Crystal, Symmetry, System, Functional, Remark, Enthalpy of formation [eV/atom], experiment
6H-silicon carbide, P63mc, -, DFT (PBE), doubtful: it includes the strain energy of another functional's geometry, -0.3, "formation enthalpy -65.2 kJ/mol (6H, 298 K)"
ScTaSe2Te2, P3m1, -, SevenNet-0 (machine-learned potential), doubtful: it includes the strain energy of another functional's geometry, -0.9, -
GaAl2B2N5, R3m, R3m order with 12% unlike pairs, DFT (r2SCAN), -, -0.9, -
Pb2ZrHfO6, Amm2, -, DFT (r2SCAN), doubtful: it includes the strain energy of another functional's geometry, -2.8, -
Ti3VNi2Al6, P2/m, -, DFT (PBE), -, -0.4, -
Ag2CrTa6O18, C2/m, -, PBE+U, -, -2.8, -
ScTi6V, P-6m2, -, DFT (PBE), -, 0.1, -
PbSi7C4Ge4, P3m1, -, DFT (PBE), doubtful: it includes the strain energy of another functional's geometry, 0.5, -